DFT results

formula & symmetry & system & functional & remark & result \\
\hline
AlH(CH$_3$)$_2$(ads) → AlH(CH$_3$)(ads) + CH$_3$(ads) on mixed-terminated (Al/Ni) NiAl(110) & - & - & harmonic transition-state theory on optB88-vdW//rev-vdW-DF2 & the same calculation in rev-vdW-DF2 missed its lab check on barriers & log10 of the rate constant of the forward reaction in s⁻¹ at 200 °C 7.5; log10 of the rate constant of the forward reaction in s⁻¹ at 300 °C 8.3; log10 of the rate constant of the forward reaction in s⁻¹ at 400 °C 8.8; log10 of the reverse rate constant in s⁻¹ at 300 °C, per site at unit coverages 12.2; log10 of the reactive sticking probability at 300 °C 0.0 \\
gaseous Se(tBu)Cl & - & name: (tert-butyl)chloroselenium & B2GP-PLYP-D3(BJ)//ωB97X-D3(BJ) & not checked against measurements; spin-contaminated & vertical detachment energy of the anion 2.91 eV \\
H-covered Si(001)-2×1 & - & band of the Ge-H stretch of GeH bonded to Ge and two Si (2 modes per cell) at the reacting site before the step BH3(g) + H* → BH2* + H2(g) (at a surface Ge atom next to Ge), 2.4 nm² cell & rev-vdW-DF2 & - & ω$_{harm}$ (intensity-weighted mean) 1982 cm-1 \\
hydroxylated α-quartz SiO$_2$(0001) surface with a geminal silanol density of 9.7 OH/nm² & - & etch step (*O)2SiF(OH) + HF(g) → (*O)SiF2(OH) + *OH (HF breaking the Si-O back bond), in-plane supercell area: 1.44 nm2 & RPBE//r2SCAN+rVV10 & r2SCAN+rVV10 missed its lab check on barriers & intrinsic activation energy (relative to the adsorbed reactant) 1.73 eV; transition-state energy vs. reactants at infinite separation 1.49 eV; reverse barrier 1.17 eV \\
gas-phase silylation Ni(CH2CHCH2)Cp + Si2H6 → Ni(SiH3)Cp + SiH3CH2CHCH2 & - & - & PBE0-D3(BJ)//ωB97X-D3(BJ) & not checked against measurements & enthalpy of reaction at 298 K 64.4 kJ mol⁻¹ \\
non-crystalline Ga$_2$O$_3$ & - & O atom (neighbours Ga at 1.84 Å (which has 4 O), Ga at 1.90 Å (5 O), Ga at 1.91 Å (3 O); 3.06 Å from the defect) at an O vacancy (charge 0; the missing O was bonded to 3 Ga; nearest metals Ga at 1.5 Å, Ga at 1.7 Å, Ga at 2.2 Å, Ga at 3.3 Å and Ga at 3.5 Å), spectral broadening 1 eV, measured ZnO peak used as the energy calibration standard & r2SCAN with a full core hole & such values missed their lab check; a learned potential made the glass & O K-edge onset energy (σ = 0.25 Mb) 532.78 eV; centre of gravity of the oxygen K-edge X-ray absorption spectrum over 528–548 eV 539.08 eV; O K-edge XAS peak position (1st of 4 peaks) 534.7 eV; energy of the 2nd of 4 peaks in the O K-edge XANES 538.6 eV; O K-edge absorption peak energy (3rd of 4 peaks) 543.4 eV; O K-edge NEXAFS peak position (4th of 4) 546.9 eV \\
an O vacancy with added N near the interface of amorphous Al2O3 on amorphous InGaZnO4 & - & 5.1 Å into the amorphous Al2O3 from interface 1 & HISS & one site in one model; not checked against measurements & N binding energy at fixed charge state q = +1 (free-atom reference, positive = bound) 4.27 eV; N binding energy at fixed charge state q = 0 (free-atom reference, positive = bound) 6.22 eV \\
monoclinic hafnium oxide & - & substitutional Al impurity at the Hf site, charge state +1 & PBEsol & rough, as a distortion around the defect is nearly unstable & smallest eigenvalue of the on-site force-constant matrix of Al 11.3 eV/Å²; intermediate principal value of the onsite force-constant tensor Φ$_{ii}$ of the aluminum atom 19.8 eV/Å²; Al self-force constant along the stiffest principal axis 23.5 eV/Å² \\
clean InN(0001)-2×2 with In adatoms & - & neutral Mg atom on In's site, 1.30 nm² cell & r2SCAN+rVV10 & the polar slab has an unscreened field & mean length of the Mg atom's bonds to the host (in an adatom's place) 2.92 Å; mean length of the Mg atom's bonds to the host (in the top atomic layer (a threefold site)) 2.03 Å; mean Mg–host bond distance with Mg in the 3rd atomic layer 2.10 angstrom; mean length of the Mg atom's bonds to the host (in the fifth atomic layer) 2.10 Å \\
Al monomer on Mo(100) & - & - & PBEsol & the same calculation in r2SCAN+rVV10 missed its lab check on barriers & E$_a$ for hopping along the fast-diffusion direction 1.288 eV; activation energy for adatom exchange with a surface atom 1.461 eV \\
gaseous RuI2(CO)4⁺ & - & doublet, rearranged, cation of: tetracarbonyldiiodoruthenium & ωB97X-D3(BJ) & - & Hirshfeld charge on Ru 0.28 e; Hirshfeld charge on each I atom 0.11 e; Hirshfeld atomic spin population of ruthenium 0.02; unpaired spin population on each iodine from Hirshfeld analysis 0.49 \\
surface reaction CH$_2$CCHCH* + O* ⟶ CH$_2$CCHC* + OH* on the Rh(111) slab & - & - & harmonic transition-state theory on RPBE//rev-vdW-DF2 & - & log10 of the forward rate coefficient in s⁻¹ per surface site at 200 °C, for unit coverages of the reactants -0.1; log10 of the forward rate coefficient in s⁻¹ per surface site at 300 °C, for unit coverages of the reactants 2.2; log10 of the forward rate coefficient in s⁻¹ per surface site at 400 °C, for unit coverages of the reactants 3.9; log10 of the reverse rate constant in s⁻¹ at 300 °C, per site at unit coverages 4.7 \\
hydroxylated monoclinic ZrO2(-111), with 4.5 bridging OH per nm² & - & etch step *Zr + *OH + HBr(g) → *Zr-Br + H2O(g) (HBr turning OH into H2O), 1.33 nm² cell & HSE06-D3(BJ)//r2SCAN+rVV10 & not checked against measurements & ΔE$_r$ from isolated reactants to desorbed products -0.97 eV \\
O vacancy in amorphous In–Ga–Zn–O with a cation ratio In:Ga:Zn of 2:1:3 & - & site-averaged & HSE06 & a learned potential made the glass; not checked against measurements; the RPA puts such levels lower in energy; leaves out sites that trap nothing, so probably too deep for the whole film; some of its traps are shallow in r2SCAN, and may ionise in a larger cell & (2+/0) charge transition level below the CBM -0.27 eV; E$_C$ − ε(+2/0) after any downhill hop in each charge state -0.52 eV; +2/0 thermodynamic charge-state transition level below the conduction band minimum, one site for both charges -0.05 eV \\
dissociation of adsorbed CH$_3$CH$_2$CH to adsorbed CH$_3$CH$_2$C and H on Sc/Si-terminated ScSi(010) (unit cell with c < a < b) & - & - & RPBE//rev-vdW-DF2 & the program warned about an electronic state & activation energy from the adsorbed reactant 0.92 eV \\
gas-phase reaction MoOF4 + HOSiH2OSiH2OH → MoO(OSiH2OSiH2OH)F3 + HF & - & second reactant: a molecular model of a pair of neighbouring silanols; surface modeled: silica & PW6B95-D3(BJ)//ωB97X-D3(BJ) & not checked against measurements; the new group bends back onto the metal, which a surface may not allow & enthalpy of reaction at 298 K -47.7 kJ mol⁻¹ \\
amorphous InGaZnO4 & - & O atom (bonded to 2 In and 1 Zn at 1.91 to 2.10 Å), defect-free, quenched sample 6 & LAK on r2SCAN geometries & such values missed their lab check; a learned potential made the glass & ¹⁷O quadrupolar coupling constant C_Q 4.98 MHz \\
gaseous IrO2Cl & - & name: chlorodioxoiridium & ωB97X-D3(BJ) & - & distance from central Ir to ligand O 1.665 angstrom; R_Ir–Cl 2.214 angstrom; bond angle ∠(Cl–Ir–O) 111 deg; θ(O–Ir–O) 139 deg \\
gas-phase reaction Ir(EtCp)(chd) → Ir(EtCp) + chd & - & chd: 1,3-cyclohexadiene & a collision-limit estimate on ωB97M-V//PBE0-D3(BJ) with Lindemann falloff & not checked against measurements; the products need a change of spin & log10 of the upper-bound rate coefficient in s⁻¹ (300 °C, 100 Pa N$_2$ buffer gas) -19.7 \\
gas-phase dissociation Co(NMe2)2 → Co(NMe2) + NMe2 & - & - & B2GP-PLYP-D3(BJ)//ωB97X-D3(BJ) & not checked against measurements; a ground state's spin is unsure & energy required to break the bond at T = 0 K 3.18 eV \\
amorphous 2:1:1 indium-gallium-zinc oxide & - & In atom (with a share of the trapped electrons; neighbours O at 2.16, 2.18, 2.19, 2.23 and 2.65 Å; nearest metal In at 2.83 Å; 5.0 Å from the defect) at interstitial H (charge -1; as a hydroxyl; nearest metals Zn at 2.3 Å, In at 2.6 Å, In at 2.7 Å, In at 3.0 Å and In at 3.0 Å) & HSE06 ΔSCF on r2SCAN geometries & not checked against measurements; a learned potential made the glass; it may ionize in a larger cell; metals trap two of the electrons, and in HSE06 such forms are almost never as stable as charge +1; without the cell's charged background, about 0.2 eV higher per unit of positive charge & indium 3d core-level binding energy minus its mean value in the film without defects -0.87 eV \\
cubic Ru (ruthenium) & No. 225 & cleavage along the (111) plane, cut across the 2.19 Å interlayer gap & RPBE on rescaled r2SCAN geometries & not checked against measurements & relaxed W$_{sep}$ (1×1 cell, total for the two surfaces) 4.33 J/m²; rigid decohesion energy (sum over both surfaces, no relaxation) 4.53 J/m²; σ$_{max}$ of the rigid traction–separation curve (estimated at the r²SCAN peak position) 34.0 GPa \\
gaseous ZrH2F2 & - & name: difluorodihydridozirconium & ωB97M-V//ωB97X-D3(BJ) & - & Zr(4d) character of the attached electron's orbital at the anion's equilibrium geometry 85 %; Zr(5s) character of the attached electron's orbital at the anion's equilibrium geometry 5 %; residual weight of the relaxed anion's extra-electron orbital after projecting out the occupied free-atom shells 6 %; r$_{rms}$ of the extra electron's orbital in the relaxed anion 1.6 angstrom \\
aqueous conversion of [Sb(SO4)(OH)(H2O)2] (seesaw, singlet, ligand bound by 1 sulfuryl O) to [Sb(SO4)(OH)(H2O)] (seesaw, singlet, ligand bound by 2 sulfuryl O) & - & balanced by liquid water; ligand, in any protonation state: sulfate & PBE0-D3(BJ)/SMD//B3LYP-D4 with no outer waters & not checked against measurements & standard ΔG at 25 °C -1.8 kJ mol⁻¹ \\